Simulation summary

Compound  Symmetry  Case  Theory  Remark  Result
Al₂SbAs  P4̄m2, #115  phosphorus in an interstitial position (Pᵢ), an ordered alloy  r2SCAN+rVV10  the spin is unsure; a lower state may be missing  number of unpaired electrons per defect of charge +1 0.0; number of unpaired electrons per defect of charge 0 1; number of unpaired electrons per defect of charge -1 0.0; on-site magnetic moment of P in the 0 charge state, integrated over the PAW sphere 0.14 Bohr magnetons
a 3-atom Bi cluster on monolayer 1T-PtSe2  -  unreacted with the surface  DFT (PBEsol)  the same calculation in r2SCAN+rVV10 missed its lab check  flat-lying to heaped or upright conversion energy 0.81 eV
V_O near the GeO₂/Ge(001) interface, model 2  -  1.5 Å into the Ge from interface 1, total charge 0, reaction: Ge-Ge + H2O → Ge-OH + H-Ge  HISS  one path at one site in one model; the products have a lower arrangement; not checked against measurements  reverse barrier 0.82 eV; E_FS − E_IS 1.48 eV
HfO2/SiO2 on Si0.75Ge0.25(001) strained to Si  -  O atom (bonded to 2 Si at 1.61 to 1.65 Å with an angle of 143°; 4.2 Å from the defect's centre; 0.6 Å into the amorphous SiO2 from the Si0.75Ge0.25/SiO2 interface at the channel's upper face) at a Si vacancy with added H (charge -1; 2.6 Å into the Si0.75Ge0.25 from the Si0.75Ge0.25/SiO2 interface at the channel's upper face) in a stack  HSE06 ΔSCF  atoms' shifts narrowly missed their lab check; one small model of the interface; the alloy is an ordered stand-in  XPS binding-energy shift of O 1s from the same atom's defect-free value -0.21 eV
reaction Al(C2H5)(dmap)* → Al(C2H5)* + dmap* on Al/Cu-terminated η2-CuAl(001) (axes b < c < a)  -  dmap: 1-dimethylamino-2-propoxide  optB88-vdW//rev-vdW-DF2  the same calculation in rev-vdW-DF2 missed its lab check; DFT didn't follow the whole path  reaction barrier measured from the adsorbed reactant 0.96 eV
tantalum(III) nitride  P6̄2m, #189  gallium substituting for nitrogen (Ga_N), rich limits set by the pure elements or spontaneous vacancies, ignoring other compounds  PBEsol on r2SCAN geometries  not checked against measurements; may not be converged with the cell's size  Ga impurity formation energy in the Ta-rich limit, referenced to bulk Ga 5.13 eV; Ga impurity formation energy in the N-rich limit, referenced to bulk Ga 7.82 eV
amorphous phase of TiSi₂O₆  -  one Xe atom  r2SCAN on r2SCAN+rVV10 geometries  not checked against measurements; a learned potential made the glass  median percolation barrier for permeation through 5 glass cells, each measured from the free gas 3.13 eV
gas-phase protolysis Cu(P(CH3)3)(acac) + HCl → Cu(P(CH3)3)Cl + Hacac  -  Hacac: acetylacetone (enol), acac: acetylacetonate  PW6B95-D3(BJ)//ωB97X-D3(BJ)  the same calculation in ωB97M-V missed its lab check on transition metals' reaction enthalpies  ΔH_rxn at 298 K -49.4 kJ/mol
the reaction ZrCl4* + Al* → ZrCl3* + AlCl* on Al-terminated D023-ZrAl3(110)  -  -  RPBE//rev-vdW-DF2  the saddle is only one stage's, and another may be higher; the barrier may be too low, as DFT didn't follow the whole path; DFT didn't follow the whole path  reaction barrier referenced to the separately adsorbed reactants 0.99 eV
hafnium zirconate  Pc, #7  cobalt substituting for hafnium (Co_Hf), polar orthorhombic phase, Hf and Zr in alternate (001) planes, charge -1, spin 2, about C1 symmetry, nucleus: O with 1 Co at 1.86 Å, 1 Hf at 2.19 Å and 1 Zr at 2.23 Å, 1.86 Å from the atom with the most spin  r2SCAN on HSE06 geometries  in a test radical the isotropic part was over 25% off the all-electron value  ¹⁷O isotropic hyperfine coupling constant -21.4 MHz; electron–nuclear dipolar coupling constant T for ¹⁷O (A∥ = A_iso + 2T) 3.04 MHz
first transition state in the aqueous oxidation of the Ge-Ge bond of Ge(GeH3)(OH)F-GeH3 (a cluster model of germanium) by peracetic acid  -  3 further explicit waters, etchant at 1 mol/L, multistep oxidation; at this point: Ge-O forms and 3 H transfers  ωB97M-V/SMD//B3LYP-D4  -  WBI(Ge–Ge_leaving) 0.93; q_IAO(central Ge) 0.94 e; IAO partial charge of the leaving germanium atom 0.26 e; WBI(Ge–O, forming) 0.21
bare p(2×2)-reconstructed Si₀.₅Ge₀.₅(100) surface with buckled dimers  -  one impact of a neutral 15 eV Ar atom, incident along the normal, aimed at a point 0.1 Å from the highest Si atom, on a line that passes 0.10 Å from Si 0.9 Å below the top and 1.97 Å from Ge 3.1 Å below the top, slab at 0 K  DFT (r2SCAN)  not checked against measurements; not converged with the k-mesh; one trajectory, not a mean  energy of the relaxed post-impact slab and all outgoing species at rest, relative to the initial slab plus the isolated projectile 2.09 eV